First-principles data

When nickel on the aluminum site (Ni_Al) in alpha-aluminium oxide (M_tot = 0 μ_B at q = +1, M_tot = 1 μ_B at q = 0) is calculated with r2SCAN meta-GGA (remark: such values missed their lab check), the luminescence band width at 0 K for capture of an electron by the defect with charge +1 is 0.73 eV.
We ran r2SCAN meta-GGA on chlorine on the carbon site (Cl_C) in 3C-carborundum (M_tot = 1 μ_B at q = +2, M_tot = 0 μ_B at q = +1) (remark: such values missed their lab check) and found that its emission linewidth at 0 K for hole capture by the +1 charge state is 0.26 eV.
We ran HSE06 hybrid DFT on gold on the hafnium site (Au_Hf) in hafnium zirconate in No. 7 (M_tot = 0 μ_B at q = -3, M_tot = 1 μ_B at q = -4) (remark: it has rearranged away from the named sites; one charge is never the lowest (negative U); the host also self-traps holes; such values missed their lab check) and found that its emission linewidth at 0 K for hole capture by the -4 charge state is 0.45 eV.
We ran HISS on nickel on the yttrium site (Ni_Y) in bixbyite yttrium(III) oxide (at the Y site with 6 O neighbors (average distance 2.28 Å), spin moment 0 μB in the +1 charge state and 1 μB in the 0 charge state) (remark: a lower electronic state was found; such values missed their lab check) and found that its luminescence band width at 0 K for capture of an electron by the defect with charge +1 is 0.55 eV.
We ran r2SCAN meta-GGA on a carbon–vacancy defect pair (C_O–V_O) in α-quartz silicon dioxide in No. 154 (M_tot = 2 μ_B at q = 0, M_tot = 1 μ_B at q = -1) (remark: the spin is unsure; a lower electronic state was found; such values missed their lab check) and found that its luminescence band width at 0 K for capture of an electron by the defect with charge 0 is 0.69 eV and its emission linewidth at 0 K for hole capture by the -1 charge state is 0.68 eV.
We ran HISS on technetium on the aluminum site (Tc_Al) in aluminium nitride (M_tot = 0 μ_B at q = 0, M_tot = 1 μ_B at q = -1, metastable state at q = -1) (remark: such values missed their lab check) and found that its luminescence band width at 0 K for capture of an electron by the defect with charge 0 is 0.58 eV and its emission linewidth at 0 K for hole capture by the -1 charge state is 0.60 eV.
We ran HISS on a sulfur–tellurium defect pair (S_Si–Te_Si) in elemental silicon (M_tot = 1 μ_B at q = +1, M_tot = 0 μ_B at q = 0) (remark: depends on the cell's size; such values missed their lab check) and found that its luminescence band width at 0 K for capture of an electron by the defect with charge +1 is 0.03 eV and its emission linewidth at 0 K for hole capture by the 0 charge state is 0.03 eV.
We ran HSE06 hybrid DFT on silver on the magnesium site (Ag_Mg) in magnesia (M_tot = 2 μ_B at q = +1, M_tot = 1 μ_B at q = 0) (remark: such values missed their lab check) and found that its luminescence band width at 0 K for capture of an electron by the defect with charge +1 is 0.70 eV.